When FrCdICl<sub>2</sub> [P4/mmm] is calculated with optPBE-vdW (remark: doubtful: the cell and its end members may not have kept one structure), the energy relative to the composition-weighted average of FrCdCl<sub>3</sub> and FrCdI<sub>3</sub> in their Pm-3m forms is 38.09 meV per atom.